First-principles data

We ran GGA-PBEsol on a 3-atom Sn cluster on θ-TaN(0001), with a full layer of NH in the places of the next N (lowest flat-lying form) (remark: an idealized termination) and found that its min. d(Sn–Sn), intracluster is 2.98 angstrom, its distance to the nearest surface H atom is 2.18 angstrom, its Q_Bader of the cluster is 1.31 e, its cluster-projected net spin moment, Hirshfeld scheme is 0.0 μB and its cluster–substrate binding energy excluding the relaxation of the detached cluster (positive = bound) is 2.02 eV.
We ran r2SCAN+rVV10 on Sn_6 on Si(100)-(2×1) fully terminated by H at one H per dimer atom (lowest-energy flat-lying configuration) and found that its min. d(Sn–Sn), intracluster is 2.80 angstrom, its distance to the nearest surface H atom is 2.60 angstrom, its Q_Bader of the cluster is 0.13 e, its cluster-projected net spin moment, Hirshfeld scheme is 1.9 μB and its cluster–substrate binding energy excluding the relaxation of the detached cluster (positive = bound) is 0.67 eV.
We ran r2SCAN+rVV10 on a 3-atom Sn cluster on 4H-SiC(0001), with one H on each top Si atom (lowest heaped or upright form) and found that its min. d(Sn–Sn), intracluster is 2.82 angstrom, its distance to the nearest surface H atom is 3.16 angstrom, its Q_Bader of the cluster is 0.04 e, its cluster-projected net spin moment, Hirshfeld scheme is 1.9 μB and its cluster–substrate binding energy excluding the relaxation of the detached cluster (positive = bound) is 0.30 eV.